Compound  System  Functional  Remark  Core-level Mo 3d5/2 binding energy (from the Fermi level, calibrated to one measured line) [eV]  Core-level Mo 3d5/2 binding-energy shift (relative to the substrate's own line) [eV]  Initial-state part of the Mo 3d5/2 shift (relative to the substrate's own line) [eV]  Final-state (screening) part of the Mo 3d5/2 shift (relative to the substrate's own line) [eV]
bare Mo(110) slab  surface Mo atom (bonded to H and 10 Mo, and to C and Al of the adsorbate; 0.1 Å above the adsorbate-free surface's top heavy atom; one of 3 alike) beside intact adsorbed AlEt3, adsorbed at a surface density of 0.89 × 10¹⁴ per cm²  r²SCAN ΔSCF on r²SCAN+rVV10 geometries  its lab check passed, but had no case like this; at best metastable, as a reacted form is lower  227.78  -0.11  0.00  -0.11